Simulation summary

formula; space group; system; theory; remark; result
Ta; Im-3m, #229; isolated [100] wire in vacuum, 0.46 nm in diameter,, periodic cell containing 3 atoms; r2SCAN; "magnetic here, unlike the bulk, perhaps spuriously; functionals differ widely on its moments; another spin state competes"; "largest atomic magnetic moment 0.14 μB; lowest atomic magnetic moment (negative if opposed to the largest) -0.05 μB; net sum of the atomic magnetic moments (per 3-atom cell) 0.23 μB"
AlCo; Pm-3m, #221; isolated [111] wire in vacuum, 1.06 nm in diameter,, modeled as a periodic Al19Co19 cell of 38 atoms; RPBE on rescaled PBEsol geometries; -; "largest atomic magnetic moment 0.84 μB; lowest atomic magnetic moment (negative if opposed to the largest) -0.02 μB; net sum of the atomic magnetic moments (per 38-atom cell) 9.45 μB"
Co; P63/mmc, #194; unsupported (0001) film with a thickness of 2.97 nm, made, number of atomic layers N = 15; PBEsol; -; "largest atomic magnetic moment 1.68 μB; lowest atomic magnetic moment (negative if opposed to the largest) 1.56 μB; net sum of the atomic magnetic moments (per 15-atom cell) 23.74 μB"
Rh; Fm-3m, #225; isolated [110] wire in vacuum, 0.44 nm in diameter,, periodic cell containing 3 atoms; PBEsol on rescaled r2SCAN geometries; the relaxation wasn't fully converged; "largest atomic magnetic moment 0.67 μB; lowest atomic magnetic moment (negative if opposed to the largest) 0.47 μB; net sum of the atomic magnetic moments (per 3-atom cell) 1.61 μB"
AlTi; P4/mmm, #123; unsupported (111) film with a thickness of 0.92 nm, made, slab of 4 atomic layers, Miller indices based on the 4-atom cell; r2SCAN; "magnetic here, unlike the bulk, perhaps spuriously; functionals differ widely on its moments"; "largest atomic magnetic moment 1.15 μB; lowest atomic magnetic moment (negative if opposed to the largest) -0.02 μB; net sum of the atomic magnetic moments (per 8-atom cell) 2.96 μB"
RuSi; Pm-3m; free-standing 0.78 nm diameter [110] nanowire, 16 atoms per repeat, as Ru8Si8; PBEsol on rescaled r2SCAN geometries; -; "largest atomic magnetic moment 0.17 μB; lowest atomic magnetic moment (negative if opposed to the largest) -0.01 μB; net sum of the atomic magnetic moments (per 16-atom cell) 0.92 μB"
Ir; Fm-3m, #225; isolated [111] wire in vacuum, 0.57 nm in diameter,, periodic cell containing 12 atoms; PBEsol on rescaled r2SCAN geometries; functionals differ widely on its moments; "largest atomic magnetic moment 0.19 μB; lowest atomic magnetic moment (negative if opposed to the largest) -0.18 μB; net sum of the atomic magnetic moments (per 12-atom cell) 0.32 μB"
NbSi2; P6222, #180; unsupported (0001) film with a thickness of 0.22 nm, made, 1-atom-thick layer; RPBE on rescaled r2SCAN geometries; -; "largest atomic magnetic moment 1.29 μB; lowest atomic magnetic moment (negative if opposed to the largest) 0.00 μB; net sum of the atomic magnetic moments (per 3-atom cell) 1.29 μB"